crystal	system	method	remark	local s spin magnetization inside the PAW sphere [electrons]	atomic p spin population (PAW sphere) [electrons]	local d spin magnetization in the PAW sphere [electrons]
glassy InGaZnO4	In atom (neighbours O at 2.05, 2.07, 2.10, 2.28 and 2.48 Å; nearest metal Zn at 3.26 Å; 3.89 Å from the defect) at an O vacancy (charge +1; the missing O was bonded to 1 Ga and 3 Zn; nearest metals Zn at 1.8 Å, Zn at 1.9 Å, Zn at 2.6 Å, Ga at 3.0 Å and In at 3.4 Å)	r²SCAN	a learned potential made the glass; this form is never the stable one in HSE06	0.002	-0.001	0.000